KCrO3Cl (space group P21/c), electrons / r2SCAN with spin–orbit coupling (remark: The electrons are so heavy that they may hop rather than move in bands, which the calculation assumes) / Seebeck coefficient α for a doping density of 1e+18/cm³ at 900 K: -864 μV/K / Seebeck coefficient α for a doping density of 1e+19/cm³ at 900 K: -666 μV/K / Seebeck coefficient α for a doping density of 1e+20/cm³ at 900 K: -468 μV/K / Seebeck coefficient α for a doping density of 1e+21/cm³ at 900 K: -270 μV/K
tetragonal CuZn2AlS4 (space group I-42m, tetragonal), absolute temperature 300 K / r2SCAN meta-GGA / phonon frequency at 50% of cumulative κ_lat (grain size 100 nm): 58 1/cm / phonon frequency at 90% of cumulative κ_lat (grain size 100 nm): 119 1/cm
chalcopyrite zinc germanium arsenide (space group I-42d, tetragonal) / r2SCAN meta-GGA / mean linear CTE at 300 K: 7.2 ppm/K / mean coefficient of linear thermal expansion from 300 to 1000 K: 7.7 ppm/K / direction-averaged linear thermal expansivity at 300 K from a full quasi-harmonic calculation: 7.4 ppm/K / average Gruneisen parameter at 300 K: 0.86 / (∂P/∂T)_V at 300 K: 1.5 MPa/K / zero-point volume expansion: 0.40 % of volume
monoclinic LiLaS2 (space group P21/c, monoclinic) / r2SCAN meta-GGA / largest phonon frequency in the Brillouin zone: 477 1/cm / highest Γ-point LO phonon wavenumber: 477 1/cm / average phonon frequency: 213 1/cm / Θ_D from the first moment of the phonon DOS: 408 K / widest gap in the phonon density of states: 59 1/cm / energy of zero-point lattice vibrations: 39.6 meV atom⁻¹
monoclinic GaAlSe3 (space group Cc, monoclinic) / r2SCAN+rVV10 / vibrational Helmholtz energy A_vib at 50 K: 34 meV atom⁻¹ / vibrational Helmholtz energy A_vib at 100 K: 30 meV atom⁻¹ / vibrational Helmholtz energy A_vib at 200 K: 10 meV atom⁻¹ / vibrational Helmholtz energy A_vib at 298 K: -20 meV atom⁻¹ / vibrational Helmholtz energy A_vib at 600 K: -153 meV atom⁻¹ / vibrational Helmholtz energy A_vib at 1000 K: -389 meV atom⁻¹
monoclinic SrCa3Ti4O12 (space group Pm, monoclinic) / r2SCAN meta-GGA / largest phonon frequency in the Brillouin zone: 821 1/cm / highest Γ-point LO phonon wavenumber: 820 1/cm / average phonon frequency: 339 1/cm / Θ_D from the first moment of the phonon DOS: 650 K / widest gap in the phonon density of states: 170 1/cm / energy of zero-point lattice vibrations: 63.0 meV atom⁻¹
Sc3S2 (space group R-3m) / r2SCAN meta-GGA / E_form: -1.69 eV/atom
orthorhombic silicon diphosphide (space group Pbam, orthorhombic), p-type carriers / r2SCAN with spin–orbit coupling / Seebeck coefficient α for a doping density of 1e+18/cm³ at 300 K: 551 μV/K / Seebeck coefficient α for a doping density of 1e+19/cm³ at 300 K: 356 μV/K / Seebeck coefficient α for a doping density of 1e+20/cm³ at 300 K: 174 μV/K / Seebeck coefficient α for a doping density of 1e+21/cm³ at 300 K: 44 μV/K
Mg4B6O13 (space group I-43m), electrons / HSE06 with spin–orbit coupling / Seebeck coefficient α for a doping density of 1e+18/cm³ at 900 K: -576 μV/K / Seebeck coefficient α for a doping density of 1e+19/cm³ at 900 K: -379 μV/K / Seebeck coefficient α for a doping density of 1e+20/cm³ at 900 K: -191 μV/K / Seebeck coefficient α for a doping density of 1e+21/cm³ at 900 K: -56 μV/K
Ag2CdGeO4 (space group I-4), holes / r2SCAN with spin–orbit coupling (remark: The undoped crystal's own electrons and holes change the coefficient by 10 μV/K or more up to 10²⁰ per cm³ at 300 K, up to 10²⁰ at 600 K and up to 10²¹ at 900 K, and the second set's often at heavier doping and lower temperature too. Those values, of which some even have their sign reversed, hang on the overlap, and on giving electrons and holes the same relaxation time. r2SCAN can close a real gap. HSE06 gives these bands a gap of 0.83 eV) / (PF/τ)_max (300 K): 3.9 ×10¹⁰ W/(m K² s) / (PF/τ)_max (600 K): 9.8 ×10¹⁰ W/(m K² s) / (PF/τ)_max (900 K): 10 ×10¹⁰ W/(m K² s)
tetragonal LaCoNiAs2 (space group P4/nmm, tetragonal) / r2SCAN meta-GGA / phonon cutoff energy: 35 meV
monoclinic AgHgPS4 (space group Pc, monoclinic) / r2SCAN meta-GGA / elastic constant C11: 68.3 GPa / elastic constant C12: 16.2 GPa / elastic constant C13: 24.0 GPa / elastic constant C22: 45.8 GPa / elastic constant C23: 28.5 GPa / elastic constant C33: 68.8 GPa